Calculated properties

L12 AuCu3 (space group Pm-3m) (on the lattice of PdCu3) was studied in PW91 (remark: without LO-TO splitting), where its highest zone-center phonon frequency equals 261 cm-1.

Within PBEsol, W2MoSi6 (space group C222) (at 10 GPa) (remark: without LO-TO splitting) is found to have a highest zone-center phonon frequency of 447 cm-1.

Within PBEsol, K2HgO2 (space group I4/mmm) (-1% [110] uniaxial strain) (remark: without LO-TO splitting) is found to have a highest zone-center phonon frequency of 615 cm-1.

PtPdSi (space group F-43m) was studied in PBE (remark: without LO-TO splitting), where its highest zone-center phonon frequency equals 313 cm-1.